First-principles data

r2SCAN+rVV10 run on NaAgNi2V2O8 in P21/m finished: formation energy = -1.92 eV/atom
r2SCAN meta-GGA run on KBa3Sn2TaO10 in P4/mmm finished: formation energy = -2.67 eV/atom
r2SCAN meta-GGA run on ScFeOs2Al2 in P-3m1 finished: formation energy = -0.36 eV/atom
r2SCAN+U+rVV10 run on TiSb(PO4)3 in R-3 finished: formation energy = -2.45 eV/atom
HSE06 hybrid DFT run on LuY3O6 in R-3 finished: formation energy = -3.69 eV/atom
r2SCAN meta-GGA run on La2Pd in Fd-3m finished: formation energy = -0.51 eV/atom
r2SCAN+rVV10 run on HgCdBe3Se5 in P2_1 finished: formation energy = -0.72 eV/atom
r2SCAN meta-GGA run on Be2ZrN2 in P6_3/mmc finished: formation energy = -1.25 eV/atom
r2SCAN+rVV10 run on NaPtIn2 in Fm-3m finished: formation energy = -0.41 eV/atom
r2SCAN+U run on Mn3Ge2O(PO4)6 in R-3 finished: formation energy = -2.19 eV/atom
r2SCAN+rVV10 run on GaAl4Se4S4 in F-43m finished: formation energy = -0.94 eV/atom
r2SCAN meta-GGA run on Gd2MgBe2Si2O10 in P2_1/c finished: formation energy = -3.33 eV/atom